{"compound": "HfZrSSe2Te", "system": "2D sheet", "method": "DFT (r2SCAN)", "ΔE_mix vs. isostructural 2D Hf2SSe2Te and 2D Zr2SSe2Te [meV/atom]": -0.350}